DFT results

Calculations on Ba3Pd4Zn7 [C2/m] with r²SCAN yield a mean atomic volume of 22 A^3/atom.
With r²SCAN, we obtain for NaInGe [F-43m] a mean atomic volume of 24 A^3/atom.
Calculations on Ta<sub>3</sub>V<sub>8</sub>Al [P3m1, #156] with r²SCAN yield a ΔH<sub>f</sub> of -0.1 eV/atom.
With r²SCAN, we obtain for Sc<sub>5</sub>TeSe<sub>4</sub> [Immm, #71] a T<sub>vis</sub> of a 10 nm film of 80 %, an energy width ΔE of the hyperbolic window of 0.00 eV and a ⟨ε<sub>2</sub>^inter⟩ (800–2500 nm) of 8.3.
With r2SCAN+rVV10, we obtain for SnP<sub>2</sub>S<sub>6</sub> [R3, #146] an electric field gradient V<sub>zz</sub> at Sn of -1.59 ×10²¹ V/m² and an EFG asymmetry parameter η at the Sn site of 0.00.
With r²SCAN, we obtain for the 99Ru Mössbauer spectrum of Cr4RuIr3 [I4/mmm] a Ru isomer shift δ (vs. Ru metal) of 0.01 mm/s, an eQV_zz(Ru) of 0.14 mm/s, an electric field gradient V<sub>zz</sub> at Ru of 1.80 ×10²¹ V/m² and an EFG asymmetry parameter η at the Ru site of 0.00.
Calculations on Ca<sub>4</sub>OCl<sub>6</sub> [P6<sub>3</sub>mc, #186] with r2SCAN+SOC yield a valence-band spin splitting Δ<sub>v</sub> of 0.00 meV and a spin-splitting energy ΔE (CB) of 0.00 meV.
Calculations on Ta<sub>3</sub>TeBr<sub>4</sub>Cl<sub>3</sub> [P3m1, #156] with r2SCAN+rVV10 shifted to the HSE06 gap yield a static refractive index n(0) of 2.53, a high-frequency relative permittivity of 6.40, a refractive index at 589 nm of 2.38, a static electronic birefringence of 0.303, an optical anisotropy Δn (589 nm) of 0.261 and an energy at which direct absorption first reaches 1 per micrometre of 1.55 eV.
Calculations on Ag<sub>2</sub>NbVS<sub>4</sub> [P-6m2, #187] with r²SCAN yield a ΔH<sub>f</sub> of -0.9 eV/atom.
With r²SCAN, we obtain for V<sub>2</sub>MnCo<sub>9</sub> [P4/mmm, #123] an energy width ΔE of the hyperbolic window of 0.00 eV and a ⟨ε<sub>2</sub>^inter⟩ (800–2500 nm) of 58.
Calculations on CsNa2As [Pmmn] with r2SCAN+rVV10 yield an electron DOS effective mass of 0.15 m_0, an effective density of states at the conduction band edge at 300 K of 1.5e+18 per cm³, an energy distance from the lowest conduction band to the next of 0.71 eV, a hole effective mass m<sub>p</sub>* of 1.2 m_0, a m<sub>dh</sub>* of 2.1 m_0 and a VB effective density of states at 300 K of 7.9e+19 per cm³.
Calculations on CaAuZnGa<sub>2</sub> [Imm2, #44] with r²SCAN (remark: metallic, and in good metals electrons carry most of the heat) yield a bulk/shear modulus ratio of 2.74, a longitudinal wave velocity of 3.86 km s⁻¹, a transverse sound velocity of 1.91 km s⁻¹, a mean sound velocity v<sub>m</sub> of 2.14 km s⁻¹, a Debye temperature of 237 K and a glass limit of κ<sub>lat</sub> of 0.59 W/mK.
Calculations on MnFeIr<sub>4</sub>Ga<sub>2</sub> [P4/mmm, #123] with r²SCAN yield a C11 of 409 GPa, a C12 of 137 GPa, a C13 of 198 GPa, a C33 of 345 GPa, a C44 of 136 GPa and a C66 of 75.0 GPa.
Calculations on HgRh<sub>2</sub>S<sub>4</sub> [Fd-3m, #227] with r2SCAN shifted to the HSE06 gap yield a coefficient of direct absorption for 589 nm light of 2.1 per μm and a maximum theoretical PV efficiency for a 0.5-micrometer-thick absorber (direct absorption only) of 20.4 %.
Calculations on Ba3Ag4Sn2 [C2/m] with r²SCAN yield an absorption cross section per unit volume of a small sphere in water from 400 to 700 nm of 33 μm²/μm³ and an absorption cross section per unit volume of a small sphere in water from 700 to 1350 nm of 5.6 μm²/μm³.
With r2SCAN+rVV10 shifted to the HSE06 gap, we obtain for C<sub>14</sub>H<sub>14</sub>Cu<sub>2</sub>I<sub>2</sub>N<sub>4</sub> [P-1, #2] a calculated excess of the optical onset over the energy gap of 0.17 eV, an energy at which direct absorption first reaches 10 per micrometre of 2.77 eV, a coefficient of direct absorption for 589 nm light of 0.00 per μm and a maximum theoretical PV efficiency for a 0.5-micrometer-thick absorber (direct absorption only) of 12.2 %.